Relaxed structures from a DFT study of an Al vacancy near the interface of pseudomorphic Al0.5Ga0.5N on GaN(0001)

They can include metastable forms and reference structures, such as a clean host or a free molecule. Learned potentials proposed many of the starting structures, and made any amorphous part.

A periodic cell (Al39Ga120N160, charge +2, net moment 1 μB), relaxed in r2SCAN:
319
Lattice="12.7344 0 0 0 11.0283 0 0 0 25.6158" pbc="T T T"
N 0 1.84 0.731
N 3.182 1.838 0.683
N 6.369 1.841 0.73
N 9.547 1.839 0.685
N 1.589 4.595 0.684
N 4.777 4.597 0.729
N 7.956 4.596 0.686
N 11.142 4.597 0.732
N 3.186 7.354 0.729
N 6.365 7.352 0.683
N 9.551 7.355 0.732
N 12.731 7.352 0.686
N 1.593 10.111 0.731
N 4.774 10.11 0.682
N 7.96 10.112 0.729
N 11.139 10.11 0.686
Ga 4.769 0.916 1.341
Ga 11.135 0.917 1.343
Ga 3.177 3.674 1.341
Ga 9.543 3.674 1.344
Ga 1.586 6.431 1.341
Ga 7.952 6.431 1.344
Ga 6.361 9.188 1.342
Ga 12.727 9.188 1.342
Ga 1.595 0.923 1.353
Ga 7.963 0.923 1.355
Ga 0.003 3.68 1.354
Ga 6.371 3.68 1.355
Ga 4.78 6.437 1.354
Ga 11.146 6.437 1.356
Ga 3.189 9.194 1.352
Ga 9.554 9.195 1.356
N 1.584 0.918 3.31
N 4.766 0.914 3.303
N 7.953 0.916 3.314
N 11.13 0.916 3.306
N 3.173 3.672 3.303
N 6.361 3.673 3.313
N 9.54 3.672 3.307
N 12.725 3.675 3.312
N 1.582 6.43 3.304
N 4.771 6.431 3.311
N 7.95 6.429 3.307
N 11.135 6.431 3.314
N 3.178 9.188 3.31
N 6.359 9.185 3.306
N 9.544 9.188 3.315
N 12.723 9.187 3.305
Ga 3.176 1.835 3.936
Ga 6.358 1.832 3.935
Ga 9.542 1.836 3.942
Ga 12.723 1.835 3.935
Ga 1.582 4.592 3.937
Ga 4.765 4.592 3.933
Ga 7.951 4.592 3.941
Ga 11.131 4.592 3.938
Ga 3.175 7.348 3.934
Ga 6.361 7.349 3.941
Ga 9.541 7.348 3.94
Ga 12.726 7.35 3.939
Ga 1.583 10.105 3.932
Ga 4.769 10.105 3.938
Ga 7.95 10.105 3.94
Ga 11.134 10.108 3.941
N 3.169 1.83 5.899
N 6.352 1.827 5.901
N 9.534 1.835 5.909
N 12.714 1.832 5.902
N 1.573 4.588 5.901
N 4.758 4.589 5.9
N 7.942 4.588 5.907
N 11.122 4.59 5.907
N 3.172 7.343 5.9
N 6.357 7.342 5.908
N 9.535 7.344 5.909
N 12.718 7.346 5.904
N 1.577 10.101 5.896
N 4.765 10.098 5.902
N 7.945 10.103 5.91
N 11.125 10.105 5.907
Ga 1.573 0.911 6.52
Ga 4.759 0.908 6.522
Ga 7.943 0.913 6.532
Ga 11.123 0.915 6.531
Ga 3.165 3.668 6.521
Ga 6.346 3.665 6.517
Ga 9.531 3.671 6.532
Ga 12.714 3.67 6.526
Ga 1.578 6.427 6.521
Ga 4.763 6.425 6.528
Ga 7.945 6.423 6.533
Ga 11.127 6.427 6.531
Ga 3.168 9.181 6.521
Ga 6.354 9.179 6.53
Ga 9.536 9.182 6.533
Ga 12.719 9.186 6.524
N 1.563 0.908 8.486
N 4.753 0.9 8.489
N 7.939 0.913 8.51
N 11.11 0.916 8.504
N 3.156 3.664 8.488
N 6.333 3.657 8.487
N 9.516 3.674 8.512
N 12.7 3.67 8.499
N 1.574 6.425 8.487
N 4.765 6.419 8.505
N 7.942 6.409 8.512
N 11.122 6.425 8.508
N 3.164 9.177 8.488
N 6.354 9.168 8.502
N 9.531 9.174 8.508
N 12.712 9.186 8.49
Ga 3.157 1.822 9.101
Ga 6.334 1.824 9.112
Ga 9.526 1.841 9.13
Ga 12.71 1.829 9.114
Ga 1.565 4.588 9.104
Ga 4.746 4.575 9.11
Ga 7.908 4.568 9.114
Ga 11.111 4.588 9.124
Ga 3.166 7.34 9.11
Ga 6.359 7.333 9.127
Ga 9.529 7.337 9.127
Ga 12.722 7.35 9.108
Ga 1.573 10.099 9.109
Ga 4.758 10.089 9.109
Ga 7.939 10.099 9.12
Ga 11.124 10.104 9.118
N 3.153 1.815 11.062
N 6.321 1.811 11.088
N 12.7 1.83 11.083
N 9.515 1.875 11.128
N 7.854 4.54 11.119
N 1.55 4.588 11.069
N 4.729 4.566 11.085
N 11.083 4.591 11.119
N 3.174 7.329 11.079
N 6.385 7.31 11.125
N 9.516 7.322 11.123
N 12.724 7.355 11.073
N 1.576 10.094 11.076
N 4.768 10.071 11.074
N 7.938 10.103 11.092
N 11.117 10.114 11.088
Ga 1.561 0.904 11.693
Ga 4.727 0.876 11.693
Ga 7.925 0.915 11.697
Ga 11.108 0.929 11.717
Ga 3.126 3.647 11.69
Ga 9.467 3.72 11.71
Ga 12.699 3.667 11.695
Ga 7.956 6.347 11.71
Ga 1.576 6.423 11.703
Ga 4.76 6.407 11.692
Ga 11.146 6.442 11.7
Ga 3.167 9.168 11.696
Ga 6.358 9.161 11.714
Ga 9.53 9.185 11.699
Ga 12.716 9.193 11.708
Ga 6.264 3.616 11.781
N 1.585 0.928 13.649
N 4.844 6.369 13.648
N 4.705 0.852 13.661
N 7.932 0.986 13.655
N 11.038 0.973 13.691
N 3.11 3.624 13.657
N 12.728 3.701 13.656
N 1.57 6.412 13.674
N 11.217 6.49 13.657
N 6.366 9.088 13.689
N 3.218 9.174 13.653
N 9.56 9.214 13.661
N 12.688 9.201 13.679
N 9.332 3.936 13.837
N 8.076 6.127 13.836
Al 3.151 1.808 14.244
Ga 6.274 1.893 14.195
Ga 4.788 4.484 14.191
Ga 12.713 1.845 14.28
Al 9.461 1.872 14.303
Al 1.586 4.596 14.255
Ga 11.209 4.687 14.313
Ga 3.202 7.319 14.269
Al 6.362 7.264 14.3
Al 0.042 7.39 14.265
Ga 9.658 7.393 14.312
Ga 1.597 10.105 14.271
Al 4.78 10.065 14.254
Ga 7.936 10.119 14.28
Al 11.13 10.148 14.26
N 8.331 4.817 14.424
N 8.072 4.667 15.838
N 3.156 1.818 16.135
N 1.581 4.584 16.145
N 4.76 10.089 16.143
N 11.12 10.116 16.149
N 9.518 1.846 16.162
N 0.037 1.868 16.23
N 6.405 1.881 16.157
N 4.837 4.607 16.155
N 11.217 4.646 16.24
N 6.359 7.328 16.159
N 3.239 7.366 16.218
N 9.627 7.406 16.239
N 12.73 7.353 16.154
N 1.637 10.131 16.224
N 7.996 10.145 16.224
Al 6.364 3.673 16.702
Al 1.605 0.923 16.798
Ga 4.766 0.918 16.78
Al 7.959 0.938 16.786
Ga 11.153 0.927 16.812
Al 0.045 3.684 16.811
Ga 3.191 3.665 16.782
Ga 9.631 3.676 16.784
Ga 1.607 6.436 16.807
Al 4.793 6.429 16.783
Ga 7.997 6.51 16.783
Al 11.193 6.469 16.828
Ga 0.009 9.205 16.809
Al 3.201 9.193 16.795
Ga 6.367 9.201 16.807
Al 9.574 9.236 16.81
N 6.456 3.727 18.587
N 1.641 0.949 18.683
N 4.766 0.915 18.731
N 8.001 0.953 18.667
N 0.055 3.707 18.69
N 3.18 3.668 18.733
N 9.529 3.682 18.713
N 7.952 6.414 18.712
N 4.828 6.454 18.665
N 11.2 6.471 18.7
N 3.235 9.218 18.681
N 6.351 9.177 18.749
N 9.597 9.227 18.689
N 11.12 0.916 18.756
N 1.578 6.425 18.755
N 12.714 9.186 18.759
Al 3.195 1.844 19.324
Al 9.553 1.846 19.322
Ga 0.025 1.851 19.342
Ga 6.392 1.864 19.31
Al 1.612 4.603 19.334
Ga 4.812 4.607 19.31
Al 7.976 4.607 19.321
Ga 11.176 4.616 19.34
Al 0.02 7.367 19.345
Ga 3.21 7.365 19.334
Al 6.374 7.354 19.319
Ga 9.582 7.374 19.34
Ga 1.616 10.124 19.338
Al 4.785 10.117 19.328
Ga 7.976 10.128 19.337
Al 11.152 10.121 19.342
N 3.161 1.825 21.21
N 9.523 1.833 21.206
N 1.573 4.581 21.218
N 7.935 4.583 21.2
N 6.348 7.336 21.203
N 12.713 7.341 21.226
N 4.753 10.099 21.212
N 11.117 10.099 21.224
N 0.042 1.863 21.291
N 6.41 1.875 21.264
N 4.828 4.617 21.264
N 11.183 4.62 21.286
N 3.232 7.376 21.285
N 9.59 7.378 21.286
N 1.635 10.135 21.29
N 7.999 10.14 21.286
Al 1.609 0.929 21.868
Ga 4.779 0.924 21.861
Al 7.972 0.935 21.861
Ga 11.141 0.925 21.869
Al 0.018 3.686 21.869
Ga 3.191 3.677 21.862
Al 6.385 3.688 21.865
Ga 9.551 3.68 21.87
Ga 1.598 6.435 21.871
Al 4.795 6.44 21.86
Ga 7.96 6.435 21.869
Al 11.159 6.445 21.87
Ga 0.002 9.195 21.874
Al 3.201 9.2 21.867
Ga 6.368 9.192 21.864
Al 9.564 9.204 21.87
N 1.634 0.946 23.759
N 4.75 0.905 23.815
N 7.998 0.947 23.752
N 11.111 0.906 23.822
N 0.041 3.703 23.759
N 3.159 3.662 23.816
N 6.41 3.702 23.753
N 9.521 3.662 23.82
N 1.565 6.418 23.823
N 7.93 6.417 23.819
N 4.819 6.456 23.751
N 11.183 6.459 23.759
N 3.226 9.215 23.757
N 6.339 9.173 23.817
N 9.59 9.216 23.759
N 12.705 9.177 23.826
Ga 0.01 1.846 24.396
Al 3.187 1.841 24.401
Ga 6.378 1.846 24.396
Al 9.55 1.841 24.404
Al 1.595 4.598 24.402
Ga 4.787 4.603 24.395
Al 7.96 4.598 24.405
Ga 11.153 4.603 24.398
Al 0.002 7.355 24.404
Ga 3.196 7.359 24.394
Al 6.369 7.354 24.402
Ga 9.561 7.36 24.398
Ga 1.603 10.117 24.397
Al 4.778 10.112 24.4
Ga 7.968 10.118 24.394
Al 11.143 10.113 24.405

A periodic cell (Al39Ga120N160, charge +2, net moment 1 μB), relaxed in r2SCAN:
319
Lattice="12.7344 0 0 0 11.0283 0 0 0 25.6158" pbc="T T T"
N 0.001 1.84 0.729
N 3.183 1.838 0.685
N 6.37 1.841 0.731
N 9.548 1.839 0.684
N 1.59 4.594 0.684
N 4.779 4.597 0.731
N 7.957 4.595 0.686
N 11.143 4.597 0.73
N 3.186 7.354 0.731
N 6.366 7.352 0.686
N 9.552 7.354 0.73
N 12.731 7.351 0.683
N 1.593 10.111 0.731
N 4.775 10.11 0.686
N 7.961 10.112 0.73
N 11.139 10.109 0.683
Ga 4.772 0.917 1.344
Ga 11.137 0.916 1.341
Ga 3.18 3.674 1.342
Ga 9.546 3.673 1.344
Ga 1.587 6.431 1.341
Ga 7.954 6.431 1.345
Ga 6.363 9.188 1.345
Ga 12.728 9.188 1.341
Ga 1.598 0.923 1.353
Ga 7.965 0.923 1.356
Ga 0.006 3.68 1.353
Ga 6.373 3.68 1.357
Ga 4.782 6.437 1.356
Ga 11.148 6.437 1.354
Ga 3.191 9.194 1.354
Ga 9.556 9.194 1.355
N 1.602 0.919 3.311
N 4.783 0.917 3.307
N 7.967 0.917 3.314
N 11.147 0.915 3.303
N 0.01 3.675 3.31
N 3.192 3.674 3.305
N 6.377 3.675 3.314
N 9.556 3.672 3.306
N 1.597 6.431 3.304
N 4.786 6.432 3.314
N 7.963 6.429 3.307
N 11.149 6.433 3.311
N 0.004 9.187 3.303
N 3.195 9.19 3.312
N 6.373 9.187 3.308
N 9.557 9.189 3.313
Ga 0.007 1.834 3.933
Ga 3.194 1.837 3.94
Ga 6.375 1.836 3.941
Ga 9.559 1.834 3.94
Ga 1.603 4.593 3.937
Ga 4.785 4.593 3.939
Ga 7.968 4.593 3.941
Ga 11.151 4.593 3.934
Ga 0.008 7.35 3.937
Ga 3.192 7.35 3.936
Ga 9.556 7.349 3.937
Ga 6.376 7.35 3.944
Ga 1.599 10.106 3.932
Ga 4.785 10.108 3.942
Ga 7.965 10.107 3.942
Ga 11.15 10.106 3.938
N 0.013 1.831 5.897
N 3.203 1.834 5.904
N 6.384 1.837 5.909
N 9.564 1.83 5.904
N 1.611 4.589 5.9
N 4.795 4.591 5.907
N 7.976 4.59 5.907
N 11.159 4.59 5.899
N 0.011 7.346 5.9
N 3.2 7.347 5.902
N 6.383 7.346 5.911
N 9.56 7.345 5.905
N 1.605 10.103 5.896
N 4.792 10.107 5.907
N 7.971 10.106 5.911
N 11.153 10.102 5.903
Ga 1.608 0.913 6.519
Ga 4.795 0.917 6.532
Ga 7.973 0.916 6.537
Ga 11.157 0.911 6.525
Ga 0.018 3.669 6.519
Ga 3.204 3.672 6.528
Ga 6.386 3.673 6.535
Ga 9.57 3.668 6.52
Ga 1.606 6.428 6.52
Ga 4.79 6.428 6.533
Ga 7.973 6.424 6.534
Ga 11.154 6.428 6.526
Ga 0.014 9.184 6.52
Ga 3.198 9.187 6.524
Ga 6.381 9.183 6.534
Ga 9.562 9.181 6.529
N 1.617 0.911 8.486
N 4.807 0.918 8.505
N 7.979 0.918 8.517
N 11.161 0.906 8.493
N 0.027 3.666 8.486
N 3.218 3.672 8.497
N 6.401 3.677 8.515
N 9.583 3.662 8.486
N 1.609 6.428 8.485
N 4.795 6.426 8.509
N 7.975 6.411 8.512
N 11.152 6.424 8.499
N 0.017 9.181 8.484
N 3.204 9.188 8.492
N 6.385 9.176 8.507
N 9.562 9.172 8.503
Ga 0.024 1.825 9.103
Ga 3.206 1.832 9.111
Ga 6.389 1.844 9.134
Ga 9.582 1.836 9.12
Ga 1.62 4.59 9.102
Ga 4.805 4.589 9.129
Ga 8.011 4.572 9.122
Ga 11.17 4.58 9.107
Ga 0.017 7.344 9.104
Ga 3.195 7.35 9.11
Ga 6.389 7.339 9.127
Ga 9.559 7.335 9.126
Ga 1.607 10.101 9.108
Ga 4.794 10.106 9.117
Ga 7.975 10.101 9.119
Ga 11.16 10.093 9.108
N 0.027 1.816 11.068
N 3.215 1.834 11.077
N 9.594 1.83 11.1
N 6.398 1.875 11.137
N 8.066 4.546 11.123
N 1.637 4.59 11.066
N 4.83 4.589 11.123
N 11.19 4.577 11.071
N 0.012 7.338 11.068
N 6.401 7.325 11.119
N 9.534 7.314 11.124
N 3.192 7.353 11.078
N 1.602 10.097 11.075
N 4.803 10.114 11.087
N 7.972 10.104 11.092
N 11.152 10.076 11.074
Ga 1.621 0.906 11.691
Ga 4.802 0.928 11.713
Ga 7.991 0.918 11.687
Ga 11.182 0.882 11.688
Ga 0.053 3.655 11.677
Ga 3.215 3.667 11.703
Ga 6.453 3.724 11.714
Ga 1.602 6.424 11.7
Ga 4.771 6.441 11.704
Ga 7.961 6.352 11.714
Ga 11.162 6.414 11.683
Ga 0.015 9.17 11.703
Ga 3.197 9.195 11.696
Ga 6.383 9.182 11.709
Ga 9.557 9.166 11.699
Ga 9.663 3.641 11.822
N 1.655 0.928 13.649
N 8.023 0.961 13.649
N 0.064 3.661 13.632
N 11.143 6.386 13.643
N 11.151 0.838 13.662
N 4.806 0.961 13.691
N 3.178 3.662 13.678
N 1.547 6.407 13.67
N 4.748 6.485 13.661
N 9.552 9.13 13.665
N 12.703 9.136 13.674
N 3.222 9.234 13.654
N 6.346 9.162 13.685
N 6.559 3.964 13.81
N 7.768 6.157 13.829
Al 9.623 1.752 14.226
Ga 11.096 4.481 14.156
Ga 0.033 1.814 14.256
Al 3.2 1.845 14.265
Ga 6.439 1.857 14.311
Al 1.586 4.594 14.253
Ga 4.694 4.679 14.31
Ga 9.566 7.273 14.303
Al 12.717 7.317 14.253
Ga 3.131 7.388 14.278
Al 6.256 7.374 14.303
Ga 1.586 10.106 14.27
Al 4.781 10.135 14.261
Ga 7.963 10.092 14.279
Al 11.146 10.05 14.255
N 7.542 4.832 14.422
N 7.746 4.683 15.83
N 9.502 1.836 16.097
N 1.53 4.582 16.142
N 11.131 4.602 16.144
N 12.67 7.327 16.142
N 4.724 10.111 16.15
N 11.089 10.086 16.143
N 3.136 1.828 16.153
N 0.017 1.852 16.21
N 6.388 1.875 16.23
N 4.743 4.642 16.236
N 3.176 7.388 16.23
N 6.276 7.369 16.169
N 9.55 7.365 16.226
N 1.599 10.13 16.224
N 7.974 10.141 16.225
Ga 9.568 3.656 16.728
Al 1.582 0.921 16.797
Ga 4.739 0.923 16.811
Al 7.951 0.931 16.795
Ga 11.143 0.905 16.793
Ga 3.123 3.672 16.817
Al 6.275 3.682 16.758
Al 12.717 3.674 16.769
Ga 1.554 6.434 16.806
Al 11.127 6.426 16.778
Al 4.726 6.463 16.826
Ga 7.899 6.507 16.776
Al 3.164 9.208 16.803
Ga 6.33 9.225 16.82
Al 9.54 9.204 16.799
Ga 12.713 9.18 16.802
N 6.393 3.722 18.629
N 1.609 0.947 18.684
N 7.98 0.948 18.671
N 11.088 0.91 18.736
N 0.005 3.704 18.66
N 9.47 3.677 18.669
N 7.899 6.41 18.708
N 4.782 6.468 18.698
N 11.156 6.451 18.663
N 3.203 9.224 18.689
N 9.566 9.212 18.68
N 4.732 0.915 18.755
N 3.129 3.665 18.759
N 1.538 6.421 18.754
N 6.319 9.185 18.76
N 12.683 9.176 18.751
Al 3.16 1.842 19.339
Al 9.525 1.844 19.313
Ga 6.364 1.857 19.324
Ga 12.725 1.851 19.33
Al 1.56 4.6 19.332
Ga 4.76 4.613 19.333
Al 7.928 4.604 19.318
Ga 11.127 4.607 19.317
Ga 3.162 7.372 19.347
Al 6.336 7.36 19.332
Ga 9.543 7.358 19.324
Al 12.708 7.354 19.33
Ga 1.58 10.121 19.34
Al 4.753 10.118 19.343
Ga 7.953 10.122 19.34
Al 11.121 10.111 19.33
N 3.135 1.823 21.221
N 9.503 1.834 21.197
N 1.538 4.579 21.216
N 7.91 4.581 21.198
N 6.323 7.337 21.213
N 12.68 7.335 21.215
N 4.728 10.097 21.224
N 11.092 10.097 21.214
N 0.017 1.862 21.281
N 6.389 1.87 21.274
N 4.797 4.617 21.281
N 11.152 4.614 21.267
N 3.199 7.377 21.295
N 9.565 7.373 21.274
N 1.608 10.132 21.291
N 7.979 10.138 21.287
Al 1.583 0.927 21.869
Ga 4.756 0.923 21.869
Al 7.954 0.933 21.862
Ga 11.119 0.922 21.863
Ga 3.159 3.676 21.868
Al 6.361 3.687 21.867
Ga 9.526 3.678 21.867
Al 12.723 3.683 21.864
Ga 1.566 6.433 21.87
Al 4.768 6.442 21.867
Ga 7.937 6.433 21.868
Al 11.131 6.439 21.862
Al 3.175 9.2 21.874
Ga 6.347 9.192 21.871
Al 9.543 9.198 21.865
Ga 12.711 9.19 21.868
N 1.62 0.945 23.759
N 4.738 0.905 23.821
N 7.989 0.946 23.752
N 11.099 0.903 23.816
N 0.026 3.701 23.754
N 3.143 3.661 23.82
N 6.398 3.702 23.756
N 9.508 3.66 23.817
N 1.549 6.417 23.822
N 7.918 6.415 23.818
N 4.806 6.458 23.757
N 11.169 6.455 23.752
N 3.213 9.216 23.763
N 6.328 9.174 23.822
N 9.579 9.212 23.755
N 12.692 9.173 23.821
Al 3.175 1.84 24.403
Ga 6.368 1.846 24.397
Al 9.541 1.84 24.403
Ga 12.732 1.845 24.395
Al 1.581 4.596 24.402
Ga 4.775 4.602 24.397
Al 7.95 4.597 24.406
Ga 11.14 4.601 24.396
Ga 3.183 7.359 24.397
Al 6.358 7.354 24.404
Ga 9.55 7.358 24.396
Al 12.723 7.353 24.402
Ga 1.59 10.116 24.397
Al 4.768 10.112 24.405
Ga 7.959 10.117 24.395
Al 11.132 10.11 24.401

A periodic cell (Al39Ga120N160, charge +3), relaxed in r2SCAN:
319
Lattice="12.7344 0 0 0 11.0283 0 0 0 25.6158" pbc="T T T"
N 0.003 1.841 0.734
N 3.185 1.84 0.69
N 6.371 1.843 0.736
N 9.549 1.84 0.689
N 1.593 4.596 0.689
N 4.78 4.598 0.736
N 7.958 4.596 0.691
N 11.145 4.598 0.734
N 0 7.354 0.688
N 3.189 7.355 0.734
N 6.367 7.353 0.689
N 9.553 7.356 0.734
N 1.595 10.113 0.736
N 4.776 10.112 0.689
N 7.962 10.114 0.733
N 11.142 10.111 0.688
Ga 4.772 0.918 1.343
Ga 11.138 0.918 1.34
Ga 3.179 3.676 1.343
Ga 9.546 3.676 1.343
Ga 1.587 6.433 1.34
Ga 7.955 6.432 1.343
Ga 6.364 9.19 1.34
Ga 12.729 9.19 1.341
Ga 1.597 0.925 1.352
Ga 7.965 0.924 1.355
Ga 0.006 3.681 1.352
Ga 6.374 3.681 1.358
Ga 4.782 6.438 1.355
Ga 11.149 6.439 1.353
Ga 3.19 9.196 1.352
Ga 9.557 9.196 1.353
N 1.588 0.92 3.312
N 4.771 0.917 3.309
N 7.956 0.919 3.317
N 11.137 0.918 3.304
N 3.178 3.676 3.308
N 6.365 3.676 3.321
N 9.544 3.675 3.309
N 12.731 3.677 3.311
N 1.585 6.432 3.304
N 4.774 6.433 3.316
N 7.954 6.431 3.309
N 11.141 6.435 3.311
N 3.182 9.191 3.311
N 6.363 9.189 3.304
N 9.549 9.191 3.312
N 12.727 9.189 3.305
Ga 3.178 1.837 3.929
Ga 6.363 1.835 3.933
Ga 9.549 1.837 3.931
Ga 12.727 1.838 3.93
Ga 1.585 4.596 3.93
Ga 4.769 4.594 3.932
Ga 7.956 4.595 3.936
Ga 11.139 4.596 3.928
Ga 3.177 7.351 3.927
Ga 6.365 7.353 3.93
Ga 9.549 7.352 3.928
Ga 12.73 7.353 3.934
Ga 1.586 10.108 3.927
Ga 4.773 10.106 3.931
Ga 7.955 10.106 3.931
Ga 11.139 10.11 3.935
N 3.172 1.833 5.898
N 6.359 1.832 5.914
N 9.544 1.834 5.899
N 12.721 1.836 5.9
N 1.577 4.593 5.898
N 4.765 4.592 5.912
N 7.949 4.591 5.914
N 11.134 4.595 5.897
N 3.173 7.349 5.897
N 9.546 7.35 5.898
N 6.36 7.351 5.899
N 12.724 7.35 5.902
N 1.581 10.106 5.896
N 4.769 10.101 5.9
N 7.952 10.102 5.904
N 11.133 10.108 5.903
Ga 1.576 0.914 6.513
Ga 4.758 0.908 6.505
Ga 7.96 0.91 6.511
Ga 11.133 0.916 6.522
Ga 3.162 3.669 6.504
Ga 6.355 3.671 6.511
Ga 9.551 3.67 6.506
Ga 12.72 3.673 6.518
Ga 1.58 6.431 6.514
Ga 4.766 6.44 6.508
Ga 7.954 6.439 6.506
Ga 11.134 6.43 6.522
Ga 3.17 9.187 6.512
Ga 6.361 9.185 6.519
Ga 9.546 9.184 6.522
Ga 12.724 9.188 6.517
N 1.571 0.914 8.485
N 4.751 0.899 8.483
N 7.96 0.906 8.497
N 11.122 0.918 8.498
N 3.151 3.665 8.482
N 6.347 3.666 8.534
N 9.546 3.668 8.482
N 12.709 3.672 8.495
N 1.577 6.428 8.484
N 4.767 6.441 8.493
N 7.953 6.437 8.482
N 11.128 6.426 8.501
N 3.167 9.185 8.486
N 6.36 9.176 8.497
N 9.543 9.178 8.499
N 12.718 9.189 8.486
Ga 6.35 1.784 9.045
Ga 4.718 4.608 9.043
Ga 7.977 4.607 9.037
Ga 3.159 1.825 9.093
Ga 9.544 1.844 9.118
Ga 12.716 1.833 9.109
Ga 1.56 4.595 9.099
Ga 11.125 4.592 9.12
Ga 6.369 7.342 9.114
Ga 9.542 7.345 9.121
Ga 3.159 7.352 9.098
Ga 12.723 7.354 9.102
Ga 1.573 10.105 9.102
Ga 4.762 10.085 9.099
Ga 7.953 10.09 9.108
Ga 11.132 10.108 9.111
N 7.935 4.585 11.049
N 3.167 1.825 11.068
N 6.342 1.799 11.082
N 12.708 1.835 11.08
N 9.525 1.873 11.114
N 1.559 4.591 11.072
N 4.726 4.591 11.079
N 11.091 4.589 11.109
N 3.17 7.34 11.073
N 6.387 7.315 11.111
N 9.52 7.324 11.111
N 12.725 7.357 11.07
N 1.576 10.105 11.072
N 4.775 10.082 11.074
N 7.947 10.096 11.084
N 11.123 10.115 11.083
Ga 6.333 3.659 11.26
Ga 1.562 0.911 11.692
Ga 4.735 0.884 11.675
Ga 7.96 0.9 11.677
Ga 11.118 0.925 11.714
Ga 3.13 3.653 11.674
Ga 9.489 3.708 11.745
Ga 12.697 3.67 11.695
Ga 1.571 6.431 11.698
Ga 4.761 6.441 11.672
Ga 7.96 6.369 11.744
Ga 11.145 6.438 11.701
Ga 3.162 9.182 11.679
Ga 6.367 9.164 11.707
Ga 9.545 9.175 11.695
Ga 12.718 9.194 11.706
N 7.98 0.93 13.641
N 4.814 6.435 13.636
N 3.199 9.202 13.64
N 1.599 0.946 13.651
N 4.717 0.859 13.659
N 11.045 0.958 13.687
N 3.109 3.637 13.657
N 12.701 3.698 13.655
N 1.561 6.414 13.675
N 11.213 6.477 13.653
N 6.363 9.089 13.686
N 9.579 9.174 13.656
N 12.692 9.2 13.677
N 9.338 3.872 13.809
N 8.029 6.161 13.806
Al 3.152 1.815 14.27
Ga 12.706 1.845 14.284
Al 9.485 1.887 14.301
Al 1.514 4.601 14.261
N 8.066 4.657 14.324
Ga 11.135 4.669 14.312
Al 6.388 7.258 14.299
Ga 9.621 7.326 14.311
Al 0.017 7.386 14.268
Ga 3.146 7.383 14.279
Al 4.766 10.024 14.26
Ga 7.982 10.04 14.288
Ga 1.577 10.124 14.278
Al 11.129 10.133 14.264
Ga 6.347 1.476 14.362
Ga 4.451 4.752 14.358
N 8.012 4.628 15.877
N 3.156 1.819 16.149
N 1.577 4.581 16.146
N 4.759 10.09 16.143
N 9.517 1.842 16.163
N 0.035 1.867 16.23
N 6.405 1.862 16.193
N 4.818 4.616 16.19
N 11.209 4.642 16.243
N 6.356 7.326 16.16
N 3.234 7.371 16.221
N 9.622 7.395 16.242
N 12.727 7.351 16.156
N 1.634 10.134 16.226
N 7.998 10.137 16.227
N 11.118 10.112 16.151
Al 6.404 3.698 16.694
Al 1.592 0.922 16.811
Ga 4.739 0.904 16.832
Al 7.997 0.923 16.826
Ga 11.149 0.925 16.818
Al 0.025 3.684 16.818
Ga 3.158 3.65 16.833
Ga 9.6 3.693 16.773
Ga 1.595 6.438 16.821
Al 4.798 6.465 16.824
Ga 8.001 6.469 16.772
Al 11.186 6.462 16.83
Ga 0.002 9.202 16.818
Al 3.192 9.199 16.811
Ga 6.372 9.192 16.82
Al 9.58 9.216 16.819
N 6.446 3.722 18.585
N 1.64 0.949 18.691
N 8.002 0.949 18.688
N 0.053 3.706 18.695
N 9.524 3.679 18.713
N 7.947 6.41 18.712
N 4.824 6.458 18.686
N 11.198 6.468 18.702
N 3.234 9.219 18.689
N 9.596 9.224 18.695
N 4.76 0.912 18.756
N 11.119 0.914 18.759
N 3.173 3.665 18.758
N 1.577 6.423 18.762
N 6.349 9.176 18.756
N 12.714 9.185 18.762
Ga 6.393 1.867 19.326
Al 9.558 1.851 19.334
Ga 4.814 4.605 19.327
Al 7.973 4.604 19.325
Ga 11.167 4.614 19.343
Al 6.381 7.352 19.333
Ga 9.577 7.367 19.343
Al 4.785 10.109 19.349
Al 3.187 1.84 19.352
Ga 0.02 1.852 19.353
Al 1.601 4.604 19.352
Al 0.013 7.365 19.353
Ga 3.203 7.366 19.354
Ga 1.611 10.123 19.352
Ga 7.979 10.12 19.355
Al 11.15 10.119 19.35
N 3.159 1.824 21.227
N 9.524 1.832 21.214
N 1.57 4.582 21.229
N 7.931 4.581 21.204
N 6.348 7.336 21.213
N 12.712 7.34 21.231
N 4.752 10.097 21.226
N 11.116 10.098 21.229
N 0.041 1.863 21.298
N 6.408 1.874 21.273
N 4.827 4.616 21.273
N 11.181 4.619 21.288
N 3.229 7.377 21.296
N 9.588 7.377 21.288
N 1.635 10.134 21.298
N 7.998 10.138 21.296
Al 1.606 0.928 21.881
Ga 4.779 0.923 21.875
Al 7.973 0.935 21.869
Ga 11.14 0.923 21.877
Al 0.015 3.686 21.877
Ga 3.189 3.678 21.876
Al 6.385 3.688 21.875
Ga 9.55 3.68 21.876
Ga 1.594 6.436 21.883
Al 4.795 6.441 21.87
Ga 7.961 6.432 21.876
Al 11.157 6.444 21.874
Ga 0 9.194 21.882
Al 3.199 9.201 21.88
Ga 6.369 9.189 21.877
Al 9.565 9.201 21.877
N 1.635 0.946 23.767
N 4.751 0.906 23.825
N 7.999 0.948 23.758
N 11.112 0.906 23.827
N 0.041 3.703 23.765
N 3.159 3.663 23.825
N 6.411 3.703 23.761
N 9.521 3.663 23.824
N 1.565 6.419 23.83
N 7.931 6.416 23.824
N 4.82 6.456 23.759
N 11.183 6.459 23.763
N 3.227 9.216 23.767
N 6.34 9.173 23.826
N 9.591 9.215 23.764
N 12.706 9.177 23.83
Ga 0.01 1.847 24.4
Al 3.188 1.842 24.408
Ga 6.379 1.847 24.402
Al 9.551 1.842 24.408
Al 1.595 4.598 24.408
Ga 4.788 4.603 24.402
Al 7.961 4.598 24.41
Ga 11.153 4.604 24.4
Al 0.002 7.356 24.408
Ga 3.197 7.359 24.4
Al 6.37 7.353 24.408
Ga 9.562 7.36 24.401
Ga 1.603 10.117 24.403
Al 4.779 10.113 24.407
Ga 7.97 10.119 24.398
Al 11.144 10.113 24.407
